- La6YS8 (I4/mmm, no. 139), neutral La vacancy, 30-atom cell, chemical potentials of the pure elements: hybrid DFT (HSE06) (remark: doubtful: it includes the strain energy of another functional's geometry) defect formation enthalpy ΔHf 2.56 eV
- Fe2CoSnN (P4/mmm, no. 123), neutral antisite N on the Sn sublattice, 30-site supercell: DFT-PBEsol average outward displacement of the defect's nearest neighbors -0.151 Å, greatest distance moved by any host atom 0.838 Å